With DFT-r2SCAN, we obtain for MnGeO$_{4}$ [#65] a largest atomic moment of 2.46 μB, a magnetisation of 0.00 T and a lead of parallel spins over the best other order of -11 meV per magnetic atom.

With DFT-r2SCAN, we obtain for Al8OsW11O48 [P1] a shear modulus of 39 GPa and a Young's modulus of 90 GPa.

With r²SCAN+rVV10, we obtain for CsPd$_{2}$Ti$_{4}$Te$_{8}$ [#166] a volume of 28.0 Å³ per atom.

With DFT-r2SCAN, we obtain for a (101)-oriented Li$_{2}$PdAl surface [#131] a work function of 3.05 eV.

With DFT-r2SCAN, we obtain for KSc2Hf2N5 [R-3m] a theoretical band gap of 1.31 eV.

With DFT-HSE06, we obtain for Ba$_{2}$WRe$_{2}$O$_{12}$ [#15] a theoretical least direct gap of 4.91 eV.

Calculations on the (001) surface of Cs2Mg2SiSe [Pmma] with band alignment in G0W0 (on r²SCAN's bands) yield an ionisation energy by G0W0 of 1.93 eV and an electron affinity by G0W0 at the most stable face of 0.54 eV.

Calculations on CsK$_{2}$In$_{2}$AlSe$_{6}$ [#5] with r²SCAN+rVV10 yield a volume of 30.9 Å³ per atom.